At the r2SCAN+U level, LaMoO4 [C2/c] shows a total magnetic moment per atom of 0.00 Bohr magnetons per atom.
At the HSE06+D3 level, SiB2CP2 [Cmc21] shows a theoretical bandgap energy of 1.85 eV.
At the r2SCAN meta-GGA level, TlSr2MoReTcO12 [C2/c] shows an area-averaged γ of the equilibrium crystal shape (ECS) of 0.23 J/m^2, a largest {hkl} Wulff area fraction of 64 %, a particle flatness (Wulff model) of 3.81 and a formation energy ΔE_f for a 5 nm crystallite of -2.180 eV atom⁻¹.
At the r2SCAN+rVV10 level, InF3 [Pnma] shows a ρ of 5.90 g/cm^3 and a cohesive energy (E_coh) of 4.10 eV atom⁻¹. In the lab, InF3 (R-3c) shows a cohesive energy of 4.31 eV per atom (heats of formation). In the lab, InF3 (hexagonal, R-3c) shows a density of 4.39 g/cm³ (298 K).
At the r2SCAN meta-GGA level, NiB4 [R-3m] shows a compression modulus of 257 GPa.
At the r2SCAN+rVV10 level, NaBiSe2 [R-3m] shows a ΔE_f of -0.86 eV atom⁻¹.
At the HSE06 hybrid DFT level, CaS [P63/mmc] shows a theoretical min. direct gap of 4.16 eV. Experimentally, CaS (Fm-3m) has a smallest direct gap of 5.3 eV.
According to HSE06 hybrid DFT, Ca11Sb12O41 [P3m1] has a ρ of 5.13 g/cm^3 and an energy above the convex hull of competing phases of 76 meV atom⁻¹.
According to the study of a defect (r2SCAN+rVV10, against HSE06's band edges), interstitial H in LuBiAsCl3 [P-3] has a ΔH_f of the defect at E_F = E_VBM + E_g/2 in its most favorable growth limit of 0.33 eV.
According to the study of adsorption in BEEF-vdW (on RPBE's structures), a BaPd6O8(111) slab [Fm-3m] (slab: large) has a standard deviation σ_BEEF of the binding energy of adsorbed OH of 0.19 eV, a standard deviation σ_BEEF of the binding energy of adsorbed OOH of 0.42 eV and a Bayesian error estimate σ for the difference in OH and OOH adsorption energies (BEEF-vdW) of 0.24 eV.
At the r2SCAN meta-GGA level, PdCrO4 [Pmn21] shows a ρ of 6.22 g/cm^3, a cohesive energy (E_coh) of 4.46 eV atom⁻¹ and a total density of states (TDOS) at E_F of 0.126 per eV per atom.
According to r2SCAN+rVV10, a LaMg3Sb3(11-26) slab [R-3] has a surface formation energy of 0.74 J/m^2.